Calculated properties

With r²SCAN, we obtain for Ni2PdCoFe2 (space group C2/m) a density of states within about 0.2 eV of the Fermi level of 0.716 states/eV per atom, a spin polarisation near the Fermi level of -61.31 % and a largest spin moment on one atom of 3.105 μB.

Calculations on a (10-10)-oriented surface of Al2Ru3Ti (space group P-3m1) (11.1 Å thick layer) with PET-OMat-S (machine-learned potential) yield a surface energy of 2.49 J/m2.